First-principles data

## P3221 SiO2(01-11) on P42/mcm AgTaF6(102)
r2SCAN+rVV10 with HSE06 band edges results
valence band offset E_v(film) − E_v(substrate): -1.78 eV
conduction band offset E_c(film) − E_c(substrate): 0.88 eV

## HfO2(010) [Pbca] grown on monoclinic HfSe3(001)
r2SCAN+rVV10 results
work of separation W_sep: 0.39 J/m^2
smallest cross-interface atomic separation: 2.91 Å
interface dipole potential step ΔV: 0.87 eV

## amorphous P2Ti2O9 on top of 4H-SiC
dielectric-dependent PBE0 results
remark: a learned potential made the glass
calculated energy gap of the insulator: 6.029 eV

## CdS/GaAs0.5Sb0.5 on InP(110)
HSE06 + spin-orbit coupling results
remark: this method failed a lab check: barrier for electrons
conduction band offset E_c(second layer) − E_c(first layer): 0.436 eV

## orthorhombic KAuO2(010) grown on cubic InP(100)
r2SCAN+rVV10 results
work of separation W_sep: 0.62 J/m^2
smallest cross-interface atomic separation: 2.31 Å
interface dipole potential step ΔV: -3.18 eV

## Ti2N deposited on GaAs(001)
r2SCAN with HSE06 band edges results
remark: this method failed its lab check
Schottky barrier to the conduction band: 0.61 eV
Schottky barrier to the valence band: 0.62 eV

## AlSb0.25As0.75/CdSe0.4375S0.5625 interface on GaP0.3125Sb0.6875(110)
HSE06 + spin-orbit coupling results
valence band offset E_v(first layer) − E_v(second layer): 1.053 eV
calculated band gap of the first layer: 1.588 eV
calculated band gap of the second layer: 1.714 eV

## chalcopyrite MgGeAs2(101)/chalcopyrite MgGeP2(101), lattice match 2
r2SCAN+rVV10 with HSE06 band edges results
remark: this method missed its lab check
valence band offset E_v(film) − E_v(substrate): 0.57 eV
conduction band offset E_c(film) − E_c(substrate): 0.00 eV

## tetragonal SnO2(101)/hexagonal MoS2(0001)
r2SCAN+rVV10 with HSE06 band edges results
valence band offset E_v(film) − E_v(substrate): -2.50 eV
conduction band offset E_c(film) − E_c(substrate): -1.09 eV

## F-43m BAs(110) on R3m BaTiO3(11-20)
r2SCAN+rVV10 results
work of separation W_sep: 1.47 J/m^2
smallest cross-interface atomic separation: 1.43 Å
interface dipole potential step ΔV: 1.47 eV

## ScSi deposited on Si(111), with In segregation
r2SCAN with HSE06 band edges results
remark: this method failed its lab check
Schottky barrier to the conduction band: 0.54 eV
Schottky barrier to the valence band: 0.58 eV

## orthorhombic ScAlN2(110) grown on bcc W(110)
r2SCAN+rVV10 results
remark: an idealized interface; this method failed its lab check
relaxed-ion inverse interface capacitance: -1.1 m²/F
ΔEOT (relaxed ions): -0.4 Å

## VIr3 deposited on Ge(001)
r2SCAN results
energy per unit interface area: 0.80 J/m^2

## Bi impurity in Ta at T = 700 K
r2SCAN results
grain-boundary segregation free energy ΔG_seg: -0.686 eV
strongest segregation energy: -0.472 eV
volume change per dissolved impurity atom: 5.975 Å³

## trigonal SrSb2O6(11-20) grown on rhombohedral MoS2(0001)
r2SCAN+rVV10 results
work of separation W_sep: 0.34 J/m^2
smallest cross-interface atomic separation: 2.86 Å
interface dipole potential step ΔV: 0.29 eV

## Mg0.75Cd0.25Se/InP interface on InP(110)
HSE06 + spin-orbit coupling results
remark: this method failed a lab check: barrier for electrons
conduction band offset E_c(second layer) − E_c(first layer): -0.425 eV

## tetragonal ZnGeAs2(101)/antifluorite Li2O(111)
r2SCAN+rVV10 with HSE06 band edges results
valence band offset E_v(film) − E_v(substrate): 1.42 eV
conduction band offset E_c(film) − E_c(substrate): -4.23 eV

## TiNi2Ga deposited on β-Ga2O3(-201)
r2SCAN results
energy per unit interface area: -0.22 J/m^2

## hexagonal ZrB2(10-11) grown on rhombohedral AgInO2(01-12)
r2SCAN+rVV10 results
smallest cross-interface atomic separation: 1.43 Å
interface dipole potential step ΔV: -0.66 eV

## amorphous Al2O3 with a crystalline Zr3MoC4 metal gate, with 4.5 O/nm² at the interface
r2SCAN with HSE06 band edges results
remark: a learned potential made the glass; doubtful
Schottky barrier to the valence band: 4.372 eV

## W(110) deposited on CaF2(110)
r2SCAN+rVV10 with HSE06 band edges results
Schottky barrier to the conduction band: 3.44 eV

## P63/mmc Ti2AlC(0001) on I-42d ZnSnP2(110)
r2SCAN+rVV10 results
smallest cross-interface atomic separation: 2.46 Å
interface dipole potential step ΔV: 0.19 eV

## amorphous Al2O3 with a largely disordered Cd3Ca metal gate, with 2 O/nm² at the interface
r2SCAN with HSE06 band edges results
remark: a learned potential made the glass; doubtful
Schottky barrier to the valence band: 4.526 eV

## tetragonal TaO2(110) grown on hexagonal CrSb(0001)
r2SCAN+rVV10 results
work of separation W_sep: 1.73 J/m^2
smallest cross-interface atomic separation: 1.99 Å
ΔΦ (film relative to the substrate): 0.39 eV

## ZrGe on Ge(111)
r2SCAN with HSE06 band edges results
Schottky barrier to the conduction band: 0.16 eV
Schottky barrier to the valence band: 0.49 eV

## P42/mnm MoO2(100) on Pnma YScO3(110)
r2SCAN+rVV10 results
remark: this method failed a lab check: work of separation
work of separation W_sep: 1.94 J/m^2

## amorphous Al0.5Ga0.5O0.91N0.39 on top of 1L WS2
r2SCAN with hybrid band edges results
remark: a learned potential made the glass; this method failed its lab check
conduction band offset E_c(insulator) − E_c(semiconductor): 0.538 eV
valence band offset E_v(semiconductor) − E_v(insulator): 1.65 eV

## HfSeS on ZrSSe
r2SCAN+rVV10 results
E_b: 13.65 meV Å⁻²
interlayer separation: 3.363 Å
potential step due to the interface dipole: -0.029 eV

## hexagonal BN(0001) grown on fcc Cu(111)
r2SCAN+rVV10 results
remark: this method missed its lab check
film electronic permittivity (out-of-plane): 2.73

## ScH2 deposited on AlGaSb2(001)
r2SCAN results
energy per unit interface area: 0.54 J/m^2

## PtSi deposited on AlN(0001)
r2SCAN results
energy per unit interface area: 1.47 J/m^2

## Tl deposited on CdTe(110)
r2SCAN results
energy per unit interface area: 0.11 J/m^2